Computed values

Crystal; Space group; Theory; Lowest optical phonon at the zone centre (negative if imaginary) [cm⁻¹]
tetragonal CdZnSe2; #115; DFT (PBE); 51.03